First-principles data

| Crystal | Space group | System | Functional | Remark | Result |
|---|---|---|---|---|---|
| pyrite-type SiN₂ | - | substitutional Mo impurity at the Si site, 1-in-16 replacement | HSE06 | - | substitutional energy 5.16 eV |
| Y₂Ga₆As₇N | Amm2 | - | r2SCAN | doubtful: the cell and its end members may not have kept one structure | ΔH_mix relative to YGa₃N₄ (Pmm2) and YGa₃As₄ (Pmm2) 105.9 meV atom⁻¹ |
| Hg₄Se₃Te | Pmn2₁ | neutral missing Hg atom (site 1 of 3), 32-atom simulation cell, with respect to the elemental phases | PBEsol | doubtful | formation enthalpy 1.87 eV |
| Sc₂GaSn₃ | I4₁/amd | - | LDA | - | theoretical energy gap 0.00 eV |
| Fe₂Pt₄Ni₃ | C2/m | - | PET-OMat-S (machine-learned potential) | - | GH 101.9 GPa; Hill Young's modulus EH 262.0 GPa; Voigt-Reuss-Hill Poisson ratio ν_VRH 0.286; speed of sound (longitudinal, polycrystalline) 4.720 km s⁻¹; vt (polycrystal) 2.585 km s⁻¹; elastic-constant Debye temperature TD 365.6 K |
| AgCu₄Al₃ | Pmma | neutral Al antisite on the Ag site, 32-atom simulation cell | r2SCAN | - | mean outward relaxation of the nearest neighbours around the defect -0.047 Å; largest atomic shift in the host crystal 0.123 Å |
| Y₂Ir₃PdGa₄ | P-4m2 | neutral missing Ga atom (site 1 of 3), 30-atom simulation cell | mBEEF | - | electronic DOS in a window of about ±0.4 eV centered on the Fermi energy 0.477 states/eV per atom |
| HfAg₅ | P4/mmm | - | HSE06 | - | theoretical energy gap 0.00 eV |
| Pb₂SeTe | P2/m | (110)-oriented surface, d_slab = 3.8 Å | HSE06 | - | ionization potential 4.46 eV |
| MgMnCr4Se8 | I-4m2 | Cd substituting for Cr, 1 in 8 | PBEsol+U | - | net μ_spin per cell 30.01 μB; maximum site-projected spin moment 4.445 μB |
| A15 Cr₃Si | - | substitutional Nb impurity at the Si site, 1-in-8 replacement | PBEsol | - | electronic DOS in a window of about ±0.4 eV centered on the Fermi energy 0.746 states/eV per atom |
| Ba₃SrAu₄ | Im-3m | - | HSE06 | - | electronic DOS in a window of about ±0.4 eV centered on the Fermi energy 0.665 states/eV per atom |
| Sn₂As₂Te₅ | P-3m1 | substitutional Bi impurity at the Te site (next to 3 As), 1-in-20 replacement | vdW-DF3-opt1 | doubtful: it includes the strain energy of another functional's geometry | substitutional energy -0.15 eV |
| ZnCuAl4O8 | F-43m | - | r2SCAN | - | D_calc 4.597 g/cc; average nearest-neighbour interatomic distance 1.915 Å; unit cell dimension a 8.078 Å; average nearest-neighbor distance around Zn (CN = 4) 1.949 Å; average nearest-neighbor distance around Cu (CN = 4) 1.952 Å |
| Hf₂Pt₂Se₃Te₅ | P1 | substitutional Fe impurity at the Pt site (site 2 of 2), 1-in-4 replacement | vdW-DF2 | - | electronic DOS in a window of about ±0.4 eV centered on the Fermi energy 0.337 states/eV per atom; spin polarization around the Fermi energy -28.72 %; net μ_spin per cell 1.557 μB; maximum site-projected spin moment 1.678 μB |
| InGa₂P₂As | P3m1 | substitutional Se impurity at the As site (site 2 of 2), 1-in-6 replacement | PBEsol | doubtful | substitutional energy 0.31 eV |
| Ni2SnAs | Pmmn | (001) surface, 13.0 Å film | LDA | - | electron work function 4.62 eV |
| MgZn₇S₅Se₃ | Cm | - | ωB97X | - | theoretical maximum gap around the Fermi energy 7.465 eV; theoretical E_LUMO − E_HOMO 7.465 eV |
| AuCuGa₂O₄ | P-6m2 | (11-20)-oriented surface, d_slab = 6.0 Å | r2SCAN | - | E_surf 1.07 J/m2 |
| Sr₂Zn₅Sn₃ | P4mm | neutral missing Sn atom (site 2 of 3), 30-atom simulation cell, with respect to the elemental phases | LDA | doubtful: it includes the strain energy of another functional's geometry | formation enthalpy 1.35 eV |
| NiPSe3 | C2/m | sheet, 2 layers | HSE06 | not the ground state | magnetic moment 0.40 Bohr magnetons per atom |
| Pd₃CuGa₂ | Ibam | (010)-oriented surface, d_slab = 13.1 Å | HSE06 | - | theoretical energy gap 0.00 eV |
| ZnIn₈ | - | (100) film, ~10 Å thick ({110} of the parent cubic lattice), outermost In replaced by Hg | r2SCAN | - | electronic DOS in a window of about ±0.2 eV centered on the Fermi energy 0.339 states/eV per atom |
| BaS3 | P21212 | La substituting for Ba (10-fold site), 1 in 8 | optPBE-vdW | doubtful | net μ_spin per cell 0.969 μB |
| Nb₅Pd₄As₄ | I4/m | (110)-oriented surface, d_slab = 22.2 Å | HSE06 | doubtful: it includes the strain energy of another functional's geometry | E_surf 1.38 J/m2 |
| stannite-type Cu₂HgGeTe₄ | - | - | PBEsol | - | power reflection coefficient at 589 nm 34.06 %; index of refraction n for 589 nm light 3.298; extinction coefficient at 589 nm 1.238; index of refraction n for 193 nm light 1.416; extinction coefficient at 193 nm 2.093 |
| Nb₃MoRu | Cmcm | (110)-oriented surface, d_slab = 8.7 Å | HSE06 | - | electron work function 3.88 eV |
| TiNb2Ru6Al3 | Immm | (001) surface, 12.9 Å film | r2SCAN | - | average nearest-neighbour interatomic distance 2.596 Å; distance between the top and bottom atomic planes of the slab 10.89 Å; shortest nearest-neighbor distance 2.526 Å |
| La₃RhSe₂ | I4/mmm | - | HSE06 | - | theoretical energy gap 0.00 eV |
| SrRuNiSi2 | I-4m2 | - | PBEsol | - | lowest zone-center optical phonon frequency (negative if imaginary) 150.0 cm-1 |
| Mg₂Zn₄S₅Se | Cm | neutral missing Mg atom (site 1 of 2), 36-atom simulation cell | r2SCAN+D3(BJ)-ATM | doubtful: the moment doesn't fit the electron count, so bands are partly filled on this k-mesh | net μ_spin per cell 1.061 μB; maximum site-projected spin moment 0.193 μB |
| In₈P₅Sb₃ | P1 | substitutional Se impurity at the Sb site (site 1 of 3), 1-in-6 replacement | r2SCAN | - | unit cell dimension a 4.347 Å; b lattice parameter 7.558 Å; cell parameter along the c axis 14.36 Å; ⟨d⟩ from the doped site to its 4 NNs 2.762 Å; relative change in mean atomic volume -0.197 % |